LDA+U predicts that MgCu₃O₄ (space group No. 38) has a calculated bandgap of 0.00 eV.
HSEsol predicts that tetragonal EuTiO₃ (+2.4% isotropic strain within the (001) plane) has a maximum site-projected spin moment of 6.698 Bohr magnetons.
r²SCAN+D3(BJ)-ATM predicts that Sc₂H₃P₃O₉ (space group No. 176) (+3.6% isotropic strain within the (0001) plane) has a calculated E_g (direct) of 5.325 eV.
HSE06@PBE predicts that Cd4ZnHgTe6 (space group Pm) (+0.75% uniaxial strain along [010]) has a calculated E_g (direct) of 1.111 eV.
LDA gives Zr₂AsN₂ (space group No. 139) (P = 2 GPa) (remark: without LO-TO splitting) a top zone-centre optical mode of 741 cm-1.
r2SCAN predicts that Ti₂NbAlC₂ (space group No. 156) (P = 9 GPa) has a V/N of 12.4 Å^3/atom.
PBEsol gives Y₂Mn₂Se₇ (space group No. 227) (remark: not the ground state) a mass density of 5.610 g cm⁻³, a mean nearest-neighbour distance of 2.533 angstrom, a lattice constant a of 12.58 angstrom and a mean first-shell distance ⟨R⟩ for the Se site of 2.527 angstrom.
PW91 predicts that ordered Sn₀.₅Ge₀.₅Te (space group No. 8) has a calculated bandgap of 0.48 eV.